First-principles data

crystal, case, theory, remark, first-neighbour distance of F [Å], CN of F
one fluorine atom introduced into the amorphous Ru₇₂B₂₈ structure, "average of cells, highest saddle of the minimax percolating path", r2SCAN, a learned potential made the glass, 2.00, 5.3